crystal  symmetry  functional  result
Sr2Te3O8  C2/c  r2SCAN  mean Bader effective charge Q_B of Sr 1.67 e; mean Bader effective charge Q_B of Te 2.31 e; mean Bader effective charge Q_B of O -1.29 e
Zr₃Pt  Cmcm, orthorhombic  r2SCAN  mean Bader effective charge Q_B of Zr 0.77 e; mean Bader effective charge Q_B of Pt -2.32 e